r2SCAN+rVV10 predicts that melt-quenched amorphous hafnium lanthanum silicon oxide (La/(Hf+La+Si) = 0.18, Si/(Hf+La+Si) = 0.05) (remark: a learned potential made the glass; this method failed its lab check; its conductivities tend to be low) has an Allen–Feldman thermal conductivity κ_AF at T = 100 K of 0.413 W/m·K, an Allen–Feldman thermal conductivity κ_AF at T = 150 K of 0.561 W/m·K, an Allen–Feldman thermal conductivity κ_AF at T = 200 K of 0.671 W/m·K, an Allen–Feldman thermal conductivity κ_AF at T = 250 K of 0.750 W/m·K, an Allen–Feldman thermal conductivity κ_AF at T = 400 K of 0.875 W/m·K and an Allen–Feldman thermal conductivity κ_AF at T = 500 K of 0.913 W/m·K.